gaseous AsI2
functional: PBE0-D3(BJ)
As-I distance (centre to ligand): 2.520 Å
intrinsic atomic orbital charge on the central As: 0.15 e
Bader charge on the central As: 0.42 e

gaseous AsI⁻, doublet, anion of: arsenic monoiodide
functional: ωB97X-D3(BJ)
As-I distance: 2.588 Å

gaseous AsI3, name: arsenic triiodide
functional: ωB97X-D3(BJ)
As-I distance (center to ligand): 2.512 Å
I-As-I angle: 100 degrees